First-principles data

We ran PBE on zinc-blende ZnS [F$\bar{4}$3m] (under uniaxial strain of -2.4% in the [110] direction, other dimensions fixed) and found that its energy relative to the unstrained structure is 4.602 meV atom⁻¹ and its tension-positive uniaxial stress is -3.054 GPa.

When a sheet of SnSe (+1.2% biaxial strain in its plane) is calculated with r2SCAN, the lowest optical phonon frequency at Γ (imaginary shown as negative) is 54.47 cm⁻¹.

When rhombohedral magnesium tin nitride (MgSnN$_{2}$) [R$\bar{3}$m] is calculated with PBEsol (remark: without LO-TO splitting), the highest phonon wavenumber at q = 0 (without LO–TO splitting) is 585 cm⁻¹.

When Cs3TaO8 [I-42m] (+3% biaxial strain in the (110) plane) is calculated with LDA (remark: doubtful), the hole effective mass (harmonic mean over directions) is 3.621 m₀.

We ran PBE+U on monoclinic Sr$_{2}$FeSb$_{2}$O$_{8}$ [C2/m] and found that its unit-cell edge length a is 12.51 Å, its b lattice parameter is 5.639 Å, its c lattice constant is 7.288 Å and its lattice angle β of the conventional cell is 114.4 deg.

We ran HSE06@PBE on a sheet of W2SeS3 and found that its calculated E$_{g}$ is 2.4 eV.

When Rb2BaMgP2O8 [P-3m1] is calculated with PBEsol (remark: without LO-TO splitting), the highest phonon wavenumber at q = 0 (without LO–TO splitting) is 1079 cm⁻¹.

We ran PBE on trigonal LiCaInF$_{6}$ [P$\bar{3}$1c] and found that its V/N is 14 Å3/atom.

We ran PBEsol on LaYLu2O6 [Pm] (-2% uniaxial strain along [100]) and found that its conduction-band effective mass is 0.61 m₀.

We ran HSE06 on a sheet of Sb2Te3 and found that its calculated E$_{g}$ is 1.1 eV.

When orthorhombic Mg$_{3}$Se$_{2}$S [Imm2] is calculated with PET-OMAD-S (machine-learned potential) (remark: without LO-TO splitting), the highest phonon wavenumber at q = 0 (without LO–TO splitting) is 324 cm⁻¹.

When B1 aluminum nitride ((001)-plane biaxial strain: -3%) is calculated with PBEsol+D3(BJ), the energy relative to the unstrained structure is 29.27 meV atom⁻¹ and the average in-plane stress (tensile positive) is -19.96 GPa.

When rock-salt lead telluride ((001)-plane biaxial strain: -1%) is calculated with GFN1-xTB (tight binding), the energy relative to the unstrained structure is 5.978 meV atom⁻¹ and the average in-plane stress (tensile positive) is -3.228 GPa.

We ran PBEsol on tetragonal molybdenum iron boride (Mo$_{2}$FeB$_{2}$) [P4/mbm] (under uniaxial strain of +2% in the [100] direction) and found that its D(E) averaged from about 0.2 eV below to about 0.2 eV above E$_{F}$ is 0.541 states/eV per atom, its DOS spin polarization near E$_{F}$ is -30.73 %, its maximum local spin moment is 1.624 Bohr magnetons, its energy relative to the unstrained structure is 4.100 meV atom⁻¹ and its tension-positive uniaxial stress is 6.386 GPa.

When orthorhombic PbRuO$_{4}$ [Cmmm] is calculated with PBE, the net spin moment is 0.0 μB per atom.

When tetragonal NaAuCl$_{2}$ [P4/mmm] is calculated with PBE (remark: doubtful), the D(E) averaged from about 0.2 eV below to about 0.2 eV above E$_{F}$ is 0.144 states/eV per atom.

We ran r2SCAN on monoclinic Pd$_{3}$Ag$_{3}$Sn$_{2}$ [Pm] (remark: doubtful: it includes the strain energy of another functional's geometry) and found that its E$_{form}$ is 0.0 eV per atom.

We ran PBE+D3(BJ) on rock-salt cadmium telluride ((001)-plane biaxial strain: -1.5%) and found that its D(E) averaged from about 0.2 eV below to about 0.2 eV above E$_{F}$ is 0.424 states/eV per atom, its mean Fermi velocity ⟨v$_{F}$⟩ is 5.838 10⁵ m/s, its energy relative to the unstrained structure is 4.782 meV atom⁻¹ and its average in-plane stress (tensile positive) is -1.932 GPa.

When a 2D form of TiZr$_{2}$S$_{4}$Se$_{2}$ is calculated with PBE, the ionization potential is 5.8 eV.

We ran GFN1-xTB (tight binding) on monoclinic HfZr$_{2}$TiSe$_{8}$ [P2/m] ((100)-plane biaxial strain: -1%) and found that its calculated E$_{g}$ is 0.0 eV.

When monoclinic Sn$_{5}$Ge$_{3}$Si$_{2}$ [Cm] is calculated with PET-MAD-S 1.6 (machine-learned potential), the V/N is 28 Å3/atom.

When CuIn2SnO6 [P-6m2] (+1% biaxial strain in the (0001) plane) is calculated with r2SCAN, the net spin moment is 0.1 μB per atom.

We ran PBEsol on ilmenite-type MnSnO3 [R-3] and found that its maximum local spin moment is 4.318 Bohr magnetons.

When orthorhombic W$_{3}$MoS$_{4}$Se$_{4}$ [Pmm2] ((010)-plane biaxial strain: +2%) is calculated with PET-OMat-S+D3(BJ) (machine-learned potential), the V/N is 19 Å3/atom.